Calculated properties

Compound; Case; Theory; Shortest bond from adsorbate O to surface In [Å]; Shortest bond from adsorbate Si to surface O [Å]; Largest change in Si-O bond length on adsorption [Å]; Largest change in C-O bond length on adsorption [Å]
Si(OEt)4 adsorbed on hydroxylated bixbyite In2O3(111), with 3.4 bridging OH per nm²; not dissociated, surface concentration 0.56E14 cm-2; r²SCAN+rVV10; 2.29; 1.79; 0.099; -0.018